First-principles data

We ran PBE on Hf3RuN2 [Cc] and found that its average nearest-neighbor distance at the 3-coordinate Ru site is 2.200 Å.
When AgSe3 [P4/mmm] is calculated with PBE+D3(BJ), the electronic density of states near the Fermi level (within about 0.2 eV) is 0.435 states/eV per atom and the mean magnitude of the group velocity on the Fermi surface is 10.74 10⁵ m/s.